compound, system, functional, "distance from the H atom to its nearest neighbour, Ge (charge +1) [Å]", displacement of the H atom from the lattice site (charge +1) [Å], "distance from the H atom to its nearest neighbour, Ge (charge -1) [Å]", displacement of the H atom from the lattice site (charge -1) [Å]
α-GeSe, H_Se, HSE06, 1.76, 0.99, 1.66, 1.25